First-principles data

(111) surface of germanium with one Br atop every top-layer Ge atom, etch step (*Ge)3GeBr + H2O(g) + H2O(g) → (*Ge)3Ge(OH) + HBr(g) + H2O(g) (H2O replacing Br, with a second H2O as the proton's relay), 1.25 nm² cell by r2SCAN+rVV10 (remark: not checked against measurements) -> joint adsorption energy of both molecules prior to reaction, with negative values for bound states -0.54 eV, ΔE_rxn (separated reactants → separated products) 0.67 eV, reaction energy with products still adsorbed, relative to the separated reactants -0.17 eV, desorption energy of the two gaseous products together 0.84 eV
hydroxylated α-quartz SiO2(0001) with 9.7 geminal silanols per nm², etch step (*O)SiF3 + HF(g) + NH3(g) → *OH + NH3(g) + SiF4(g) (HF breaking the last Si-O back bond, with NH3 as the proton's relay; once the site has reacted with 1 HF), 1.44 nm² cell by RPBE//r2SCAN+rVV10 (remark: not checked against measurements; a proton is already shared or passed in the adsorbed state) -> joint adsorption energy of both molecules prior to reaction, with negative values for bound states -0.67 eV
dimerized Si0.5Ge0.5(100) with OH at the Si end and H at the Ge end of each dimer, on alternating sides of the row, etch step (*GeH)(*Si)2Si(OH) + HF(g) + H2O(g) → (*GeH)(*Si)2SiF + H2O(g) + H2O(g) (HF replacing OH, with H2O as the proton's relay), at the Si that starts bonded to O at 1.66, Si at 2.35, Si at 2.36 and Ge at 2.47 Å, whose 1.66 Å bond breaks, 1.22 nm² cell by r2SCAN+rVV10 (remark: not checked against measurements; one random arrangement of the alloy) -> simultaneous adsorption energy of both reactant molecules (below zero when bound) -1.39 eV, ΔE (separated reactants → separated products) -0.39 eV, relative energy of the adsorbed product state (separated reactants = 0) -1.32 eV, desorption energy E_des of both gas-phase products 0.93 eV